1. H4NI (P4/nmm): r²SCAN+SOC (remark: doubtful) hole effective mass (harmonic mean over directions) 0.951 m_e
2. ordered Hg<sub>0.5</sub>Zn<sub>0.5</sub>S<sub>0.5</sub>Te<sub>0.5</sub> (Cm): r2SCAN meta-GGA hole effective mass (harmonic mean over directions) 0.161 m_e